crystal	space group	functional	CBM effective mass [m_0]
ZrGeO4	I41/a	HSE06 with spin-orbit coupling where it matters, over all directions	1.10